- RuPdP (space group F-43m), Co_Pd, 1 in 8: DFT (r2SCAN) substitution energy 0.19 eV